First-principles data

Calculations on an H atom (neighbours Zn at 1.63 Å (which has 3 O), In at 1.91 Å (5 O); nearest O at 2.74 and 2.79 Å) at an O vacancy holding two H (charge +2; as one H on metal and a hydroxyl; the missing O was bonded to 2 In and 1 Zn; nearest metals Zn at 1.9 Å, In at 2.3 Å, In at 2.5 Å, Zn at 2.7 Å and In at 3.4 Å) in amorphous In-Zn oxide (In:Zn = 5:1) with HSE06 on r2SCAN geometries (remark: such values missed their lab check, which had only other elements; a learned potential made the glass) yield a quadrupole coupling C_Q of ²H of 0.069 MHz and a field-gradient asymmetry η of 0.33. Calculations on an H atom (of a hydroxyl; nearest O at 1.005 and 1.66 Å; its O has Zn at 2.05 Å (which has 4 O), Zn at 2.06 Å (4 O), Zn at 2.09 Å (4 O)) at interstitial H (charge +1; as a hydroxyl; nearest metals Zn at 2.3 Å, Zn at 2.4 Å, Zn at 2.8 Å, Zn at 2.9 Å and In at 2.9 Å) in amorphous In-Ga-Zn oxide (In:Ga:Zn = 1:3:6) with HSE06 on r2SCAN geometries (remark: such values missed their lab check, which had only other elements; a learned potential made the glass) yield a quadrupole coupling C_Q of ²H of 0.185 MHz and a field-gradient asymmetry η of 0.10. With HSE06 on r2SCAN geometries, we obtain for an H atom (of a hydroxyl; nearest O at 1.002 and 1.71 Å; its O has Ga at 1.89 Å (which has 4 O), Zn at 2.03 Å (4 O), Zn at 2.35 Å (3 O)) at interstitial H (charge -1; as a hydroxyl; nearest metals Ga at 2.5 Å, Zn at 2.5 Å, Zn at 2.5 Å, Zn at 2.6 Å and Ga at 2.7 Å) in amorphous oxide of Ga and Zn in the atomic ratio 2:1 (remark: such values missed their lab check, which had only other elements; a learned potential made the glass; metals trap two of the electrons; includes a lasting rearrangement of the glass) a quadrupole coupling C_Q of ²H of 0.190 MHz and a field-gradient asymmetry η of 0.05. Calculations on an H atom (of a hydroxyl; nearest O at 0.985 and 1.84 Å; its O has Zn at 1.99 Å (which has 4 O), Zn at 2.01 Å (4 O), Zn at 2.03 Å (5 O)) at interstitial H (charge +1; as a hydroxyl; nearest metals Zn at 2.4 Å, Zn at 2.4 Å, Zn at 2.4 Å, Ga at 2.6 Å and Zn at 2.8 Å) in amorphous oxide of Ga and Zn in the atomic ratio 1:2 with DFT-r2SCAN (remark: such values missed their lab check, which had only other elements; a learned potential made the glass; includes a lasting rearrangement of the glass) yield a quadrupole coupling C_Q of ²H of 0.230 MHz and a field-gradient asymmetry η of 0.03. Calculations on an H atom (of a hydroxyl; nearest O at 1.002 and 1.54 Å; its O has Ga at 1.94 Å (which has 6 O), In at 2.09 Å (4 O)) at interstitial H (charge -1; as a hydroxyl; nearest metals Ga at 2.3 Å, In at 2.6 Å, In at 2.7 Å, Ga at 2.7 Å and Ga at 2.7 Å) in amorphous oxide of In and Ga in the atomic ratio 1:1 with HSE06 on r2SCAN geometries (remark: such values missed their lab check, which had only other elements; a learned potential made the glass; metals trap two of the electrons, and in HSE06 such forms are almost never as stable as charge +1; includes a lasting rearrangement of the glass) yield a quadrupole coupling C_Q of ²H of 0.182 MHz and a field-gradient asymmetry η of 0.16. With HSE06 on r2SCAN geometries, we obtain for an H atom (neighbours Zn at 1.54 Å (which has 3 O), In at 2.20 Å (5 O); nearest O at 2.34 and 2.42 Å) at an O vacancy with one H 3.6 Å away (charge -1; as H on metal; the missing O was bonded to 1 In, 2 Ga and 1 Zn; the metals nearest to the vacant site are Ga at 1.3 Å, In at 1.7 Å, Zn at 2.7 Å, Ga at 3.1 Å and Zn at 3.3 Å) in amorphous 2:1:3 indium-gallium-zinc oxide (remark: such values missed their lab check, which had only other elements; a learned potential made the glass; metals trap two of the electrons, and in HSE06 such forms are almost never as stable as charge +1) a quadrupole coupling C_Q of ²H of 0.068 MHz and a field-gradient asymmetry η of 0.24. With DFT-r2SCAN, we obtain for an H atom (neighbours In at 1.95 Å (which has 4 O), In at 2.07 Å (5 O), In at 2.08 Å (4 O), In at 2.43 Å (6 O); nearest O at 2.38 and 2.39 Å) at interstitial H (charge -1; as H on metal; nearest metals In at 2.0 Å, In at 2.1 Å, In at 2.1 Å, In at 2.4 Å and In at 4.0 Å) in amorphous oxide of In and Ga in the atomic ratio 3:1 (remark: such values missed their lab check, which had only other elements; a learned potential made the glass; usually not the lowest form at this charge; the sign means little, as η is near 1) a quadrupole coupling C_Q of ²H of -0.022 MHz and a field-gradient asymmetry η of 0.93. Calculations on an H atom (neighbours Ga at 1.69 Å (which has 3 O), Ga at 1.79 Å (3 O); nearest O at 2.66 and 2.82 Å) at an O vacancy holding one H (charge +1; as H on metal; the missing O was bonded to 3 Ga; nearest metals Ga at 1.7 Å, Ga at 1.9 Å, Ga at 2.8 Å, Ga at 2.9 Å and Ga at 3.2 Å) in amorphous Ga2O3 (a-Ga2O3) with LAK on r2SCAN geometries (remark: such values missed their lab check, which had only other elements; a learned potential made the glass) yield a quadrupole coupling C_Q of ²H of 0.068 MHz and a field-gradient asymmetry η of 0.37. Calculations on an H atom (neighbours Ga at 1.62 Å (which has 4 O); nearest O at 2.43 and 2.50 Å) at interstitial H (charge -1; as H on metal; nearest metals Ga at 1.6 Å, Ga at 2.3 Å, Ga at 2.8 Å, Ga at 2.9 Å and Zn at 3.0 Å) in amorphous oxide of Ga and Zn in the atomic ratio 5:1 with DFT-r2SCAN (remark: such values missed their lab check, which had only other elements; a learned potential made the glass; usually not the lowest form at this charge) yield a quadrupole coupling C_Q of ²H of 0.065 MHz and a field-gradient asymmetry η of 0.07. Calculations on an H atom (of a hydroxyl; nearest O at 0.978 and 1.98 Å; its O has In at 2.16 Å (which has 6 O), In at 2.22 Å (5 O)) at interstitial H (charge -1; as a hydroxyl; nearest metals Zn at 2.5 Å, In at 2.6 Å, In at 2.8 Å, Zn at 2.8 Å and In at 3.5 Å) in amorphous oxide of In and Zn in the atomic ratio 1:1 with DFT-r2SCAN (remark: such values missed their lab check, which had only other elements; a learned potential made the glass; it may ionize in a larger cell; metals trap two of the electrons, and in HSE06 such forms are almost never as stable as charge +1; includes a lasting rearrangement of the glass) yield a quadrupole coupling C_Q of ²H of 0.257 MHz and a field-gradient asymmetry η of 0.03. With HSE06 on r2SCAN geometries, we obtain for an H atom (neighbours Ga at 1.74 Å (which has 4 O), Ga at 1.77 Å (4 O); nearest O at 2.41 and 2.42 Å) at an O vacancy with two H 4.2 and 7.2 Å away (charge +2; as one H on metal and a hydroxyl; the missing O was bonded to 3 Ga; the metals nearest to the vacant site are Ga at 1.9 Å, Ga at 2.2 Å, Ga at 2.3 Å, Ga at 3.0 Å and Ga at 3.0 Å) in amorphous oxide of In and Ga in the atomic ratio 1:5 (remark: such values missed their lab check, which had only other elements; a learned potential made the glass) a quadrupole coupling C_Q of ²H of -0.041 MHz and a field-gradient asymmetry η of 0.87. With HSE06 on r2SCAN geometries, we obtain for an H atom (of a hydroxyl; nearest O at 0.970 and 2.18 Å; its O has Ga at 1.96 Å (which has 4 O), Ga at 2.23 Å (5 O), In at 2.38 Å (6 O)) at an O vacancy holding two H (charge +2; as one H on metal and a hydroxyl; the missing O was bonded to 3 Ga; nearest metals Ga at 1.8 Å, Ga at 2.3 Å, Ga at 2.7 Å, Ga at 3.0 Å and Ga at 3.0 Å) in amorphous oxide of In and Ga in the atomic ratio 1:2 (remark: such values missed their lab check, which had only other elements; a learned potential made the glass) a quadrupole coupling C_Q of ²H of 0.285 MHz and a field-gradient asymmetry η of 0.05. With LAK on r2SCAN geometries, we obtain for an H atom (neighbours Zn at 1.68 Å (which has 3 O), In at 1.99 Å (4 O); nearest O at 2.80 and 2.90 Å) at an O vacancy holding one H (charge -1; as H on metal; the missing O was bonded to 3 In and 1 Zn; nearest metals In at 1.7 Å, Zn at 1.7 Å, In at 2.1 Å, In at 2.5 Å and Ga at 3.6 Å) in amorphous InGaZnO4 (a-InGaZnO4) (remark: such values missed their lab check, which had only other elements; a learned potential made the glass; it may ionize in a larger cell; metals trap two of the electrons, and in HSE06 such forms are almost never as stable as charge +1) a quadrupole coupling C_Q of ²H of 0.047 MHz and a field-gradient asymmetry η of 0.53. Calculations on an H atom (of a hydroxyl; nearest O at 0.970 and 2.43 Å; its O has In at 2.18 Å (which has 6 O), In at 2.19 Å (6 O)) at interstitial H (charge +1; as a hydroxyl; nearest metals In at 2.7 Å, In at 2.8 Å, Zn at 2.9 Å, Zn at 2.9 Å and Ga at 3.1 Å) in amorphous 1:1:2 indium-gallium-zinc oxide with DFT-r2SCAN (remark: such values missed their lab check, which had only other elements; a learned potential made the glass) yield a quadrupole coupling C_Q of ²H of 0.289 MHz and a field-gradient asymmetry η of 0.03. Calculations on an H atom (neighbours Ga at 1.60 Å (which has 3 O), Zn at 1.75 Å (3 O); nearest O at 2.67 and 2.68 Å) at interstitial H (charge -1; as H on metal; nearest metals Ga at 1.6 Å, Zn at 1.7 Å, Zn at 2.7 Å, Ga at 2.7 Å and Ga at 3.2 Å) in amorphous oxide of Ga and Zn in the atomic ratio 1:1 with DFT-r2SCAN (remark: such values missed their lab check, which had only other elements; a learned potential made the glass; usually not the lowest form at this charge; includes a lasting rearrangement of the glass) yield a quadrupole coupling C_Q of ²H of 0.093 MHz and a field-gradient asymmetry η of 0.12. With HSE06 on r2SCAN geometries, we obtain for an H atom (neighbours Zn at 1.61 Å (which has 3 O), In at 1.86 Å (4 O); nearest O at 2.13 and 2.73 Å) at interstitial H (charge -1; as H on metal; nearest metals Zn at 1.6 Å, In at 1.9 Å, In at 3.0 Å, In at 3.4 Å and In at 3.5 Å) in amorphous 3:1:1 indium-gallium-zinc oxide (remark: such values missed their lab check, which had only other elements; a learned potential made the glass; usually not the lowest form at this charge) a quadrupole coupling C_Q of ²H of 0.074 MHz and a field-gradient asymmetry η of 0.37. Calculations on an H atom (of a hydroxyl; nearest O at 0.975 and 2.28 Å; its O has Zn at 2.04 Å (which has 4 O), Zn at 2.13 Å (4 O), Zn at 2.17 Å (5 O)) at interstitial H (charge +1; as a hydroxyl; nearest metals Zn at 2.4 Å, Zn at 2.4 Å, Zn at 2.5 Å, Zn at 2.8 Å and Zn at 2.8 Å) in amorphous oxide of In and Zn in the atomic ratio 1:5 with DFT-r2SCAN (remark: such values missed their lab check, which had only other elements; a learned potential made the glass) yield a quadrupole coupling C_Q of ²H of 0.273 MHz and a field-gradient asymmetry η of 0.02. Calculations on an H atom (neighbours Zn at 1.65 Å (which has 3 O), Zn at 1.70 Å (3 O), Zn at 2.09 Å (2 O); nearest O at 2.63 and 2.64 Å) at an O vacancy holding one H (charge -1; as H on metal; the missing O was bonded to 4 Zn; nearest metals Zn at 1.6 Å, Zn at 1.8 Å, Zn at 2.1 Å, Zn at 2.3 Å and Zn at 3.1 Å) in amorphous oxide of Ga and Zn in the atomic ratio 1:5 with HSE06 on r2SCAN geometries (remark: such values missed their lab check, which had only other elements; a learned potential made the glass; it may ionize in a larger cell; metals trap two of the electrons, and in HSE06 such forms are almost never as stable as charge +1) yield a quadrupole coupling C_Q of ²H of 0.051 MHz and a field-gradient asymmetry η of 0.88. With HSE06 on r2SCAN geometries, we obtain for an H atom (of a hydroxyl; nearest O at 1.023 and 1.52 Å; its O has Zn at 2.12 Å (which has 4 O), In at 2.13 Å (5 O), In at 2.25 Å (6 O)) at interstitial H (charge +1; as a hydroxyl; nearest metals In at 2.6 Å, In at 2.7 Å, In at 2.7 Å, Zn at 2.8 Å and In at 2.9 Å) in amorphous oxide of In and Zn in the atomic ratio 2:1 (remark: such values missed their lab check, which had only other elements; a learned potential made the glass; includes a lasting rearrangement of the glass) a quadrupole coupling C_Q of ²H of 0.143 MHz and a field-gradient asymmetry η of 0.02. With HSE06 on r2SCAN geometries, we obtain for an H atom (neighbours Zn at 1.65 Å (which has 4 O), Ga at 1.69 Å (4 O); nearest O at 2.35 and 2.46 Å) at interstitial H (charge -1; as H on metal; nearest metals Zn at 1.6 Å, Ga at 1.7 Å, Ga at 3.2 Å, Ga at 3.5 Å and Zn at 3.6 Å) in amorphous 2:3:1 indium-gallium-zinc oxide (remark: such values missed their lab check, which had only other elements; a learned potential made the glass; usually not the lowest form at this charge) a quadrupole coupling C_Q of ²H of 0.091 MHz and a field-gradient asymmetry η of 0.14. With LAK on r2SCAN geometries, we obtain for an H atom (neighbours In at 1.77 Å (which has 5 O), In at 1.90 Å (5 O); nearest O at 2.20 and 2.55 Å) at interstitial H (charge -1; as H on metal; nearest metals In at 1.8 Å, In at 1.9 Å, In at 2.8 Å, Ga at 3.1 Å and In at 3.5 Å) in amorphous 5:1:6 indium-gallium-zinc oxide (remark: such values missed their lab check, which had only other elements; a learned potential made the glass; usually not the lowest form at this charge; includes a lasting rearrangement of the glass) a quadrupole coupling C_Q of ²H of 0.068 MHz and a field-gradient asymmetry η of 0.31. With HSE06 on r2SCAN geometries, we obtain for an H atom (of a hydroxyl; nearest O at 0.977 and 1.96 Å; its O has Zn at 2.03 Å (which has 5 O), In at 2.23 Å (5 O)) at two interstitial H from a split H2 (charge 0; as one H on metal and a hydroxyl; the metals nearest to either H are Zn at 1.6 Å, Zn at 1.7 Å, Zn at 2.5 Å, Zn at 2.5 Å and In at 2.7 Å) in amorphous oxide of In and Zn in the atomic ratio 1:3 (remark: such values missed their lab check, which had only other elements; a learned potential made the glass; includes a lasting rearrangement of the glass) a quadrupole coupling C_Q of ²H of 0.262 MHz and a field-gradient asymmetry η of 0.01. With LAK on r2SCAN geometries, we obtain for an H atom (neighbours In at 1.85 Å (which has 4 O), Zn at 1.87 Å (4 O), In at 2.34 Å (3 O); nearest O at 2.42 and 2.47 Å) at an O vacancy with one H 3.6 Å away (charge -1; as H on metal; the missing O was bonded to 3 In and 1 Zn; the metals nearest to the vacant site are In at 1.7 Å, In at 2.0 Å, In at 2.3 Å, In at 3.5 Å and In at 3.9 Å) in amorphous In-Ga-Zn oxide (In:Ga:Zn = 10:1:1) (remark: such values missed their lab check, which had only other elements; a learned potential made the glass; it may ionize in a larger cell; metals trap two of the electrons, and in HSE06 such forms are almost never as stable as charge +1) a quadrupole coupling C_Q of ²H of -0.038 MHz and a field-gradient asymmetry η of 0.88. With HSE06 on r2SCAN geometries, we obtain for an H atom (of a hydroxyl; nearest O at 1.003 and 1.64 Å; its O has Ga at 1.89 Å (which has 4 O), In at 2.33 Å (6 O), In at 2.35 Å (6 O)) at interstitial H (charge +1; as a hydroxyl; nearest metals Ga at 2.3 Å, In at 2.4 Å, Ga at 2.6 Å, In at 3.0 Å and In at 3.4 Å) in amorphous oxide of In and Ga in the atomic ratio 2:1 (remark: such values missed their lab check, which had only other elements; a learned potential made the glass) a quadrupole coupling C_Q of ²H of 0.190 MHz and a field-gradient asymmetry η of 0.16. With LAK on r2SCAN geometries, we obtain for an H atom (neighbours Ga at 1.70 Å (which has 4 O), In at 1.86 Å (5 O); nearest O at 2.41 and 2.48 Å; H at 1.90 Å) at an O vacancy holding two H (charge 0; as two H on metals; the missing O was bonded to 2 In, 1 Ga and 1 Zn; nearest metals Zn at 2.1 Å, In at 2.2 Å, Ga at 2.3 Å, In at 2.4 Å and In at 3.3 Å) in amorphous 1:2:1 indium-gallium-zinc oxide (remark: such values missed their lab check, which had only other elements; a learned potential made the glass) a quadrupole coupling C_Q of ²H of 0.061 MHz and a field-gradient asymmetry η of 0.53. Calculations on an H atom (of a hydroxyl; nearest O at 0.973 and 2.21 Å; its O has Zn at 2.06 Å (which has 4 O), Zn at 2.15 Å (4 O), In at 2.25 Å (6 O)) at interstitial H (charge +1; as a hydroxyl; nearest metals Zn at 2.4 Å, Zn at 2.5 Å, In at 2.6 Å, Ga at 2.6 Å and Ga at 2.8 Å) in amorphous 4:1:1 indium-gallium-zinc oxide with HSE06 on r2SCAN geometries (remark: such values missed their lab check, which had only other elements; a learned potential made the glass) yield a quadrupole coupling C_Q of ²H of 0.281 MHz and a field-gradient asymmetry η of 0.02. Calculations on an H atom (neighbours Ga at 1.57 Å (which has 3 O); nearest O at 2.63 and 2.69 Å) at an O vacancy holding two H (charge +2; as one H on metal and a hydroxyl; the missing O was bonded to 2 Ga and 1 Zn; nearest metals Ga at 1.9 Å, Ga at 2.2 Å, Zn at 2.6 Å, Ga at 3.0 Å and Ga at 3.6 Å) in amorphous 1:4:1 indium-gallium-zinc oxide with HSE06 on r2SCAN geometries (remark: such values missed their lab check, which had only other elements; a learned potential made the glass) yield a quadrupole coupling C_Q of ²H of 0.075 MHz and a field-gradient asymmetry η of 0.17. Calculations on an H atom (of a hydroxyl; nearest O at 0.997 and 1.72 Å; its O has Zn at 2.02 Å (which has 4 O), Zn at 2.03 Å (4 O), Zn at 2.08 Å (4 O)) at interstitial H (charge +1; as a hydroxyl; nearest metals Zn at 2.3 Å, Zn at 2.4 Å, Zn at 2.6 Å, In at 2.8 Å and Zn at 3.0 Å) in amorphous 5:1:3 indium-gallium-zinc oxide with LAK on r2SCAN geometries (remark: such values missed their lab check, which had only other elements; a learned potential made the glass) yield a quadrupole coupling C_Q of ²H of 0.200 MHz and a field-gradient asymmetry η of 0.03. Calculations on an H atom (neighbours In at 1.79 Å (which has 4 O); nearest O at 2.65 and 2.85 Å) at an O vacancy holding one H (charge -1; as H on metal; the missing O was bonded to 2 In, 1 Ga and 1 Zn; nearest metals Ga at 2.1 Å, In at 2.1 Å, Zn at 2.5 Å, In at 2.5 Å and In at 3.6 Å) in amorphous 3:2:1 indium-gallium-zinc oxide with DFT-r2SCAN (remark: such values missed their lab check, which had only other elements; a learned potential made the glass; metals trap two of the electrons, and in HSE06 such forms are almost never as stable as charge +1; includes a lasting rearrangement of the glass) yield a quadrupole coupling C_Q of ²H of 0.054 MHz and a field-gradient asymmetry η of 0.04. With HSE06 on r2SCAN geometries, we obtain for an H atom (neighbours In at 1.76 Å (which has 4 O); nearest O at 2.73 and 2.87 Å) at an O vacancy holding one H (charge -1; as H on metal; the missing O was bonded to 1 In, 1 Ga and 2 Zn; nearest metals Ga at 1.7 Å, Zn at 1.9 Å, Zn at 1.9 Å, In at 2.6 Å and Ga at 3.2 Å) in amorphous In-Ga-Zn oxide (In:Ga:Zn = 4:2:3) (remark: such values missed their lab check, which had only other elements; a learned potential made the glass; metals trap two of the electrons, and in HSE06 such forms are almost never as stable as charge +1) a quadrupole coupling C_Q of ²H of 0.059 MHz and a field-gradient asymmetry η of 0.12. With LAK on r2SCAN geometries, we obtain for an H atom (of a hydroxyl; nearest O at 0.973 and 2.22 Å; its O has Ga at 1.98 Å (which has 3 O), Ga at 2.14 Å (5 O), In at 2.26 Å (5 O)) at interstitial H (charge -1; as a hydroxyl; nearest metals Ga at 2.4 Å, Ga at 2.7 Å, Ga at 2.7 Å, Zn at 2.7 Å and Zn at 2.7 Å) in amorphous In-Ga-Zn oxide (In:Ga:Zn = 1:3:2) (remark: such values missed their lab check, which had only other elements; a learned potential made the glass; metals trap two of the electrons, and in HSE06 such forms are almost never as stable as charge +1; includes a lasting rearrangement of the glass) a quadrupole coupling C_Q of ²H of 0.274 MHz and a field-gradient asymmetry η of 0.03. Calculations on an H atom (of a hydroxyl; nearest O at 0.974 and 2.34 Å; its O has In at 2.11 Å (which has 6 O), In at 2.20 Å (6 O), In at 2.33 Å (6 O)) at interstitial H (charge +1; as a hydroxyl; nearest metals In at 2.5 Å, In at 2.6 Å, In at 2.6 Å, In at 3.0 Å and In at 3.4 Å) in amorphous In2O3 (a-In2O3) with LAK on r2SCAN geometries (remark: such values missed their lab check, which had only other elements; a learned potential made the glass) yield a quadrupole coupling C_Q of ²H of 0.273 MHz and a field-gradient asymmetry η of 0.05.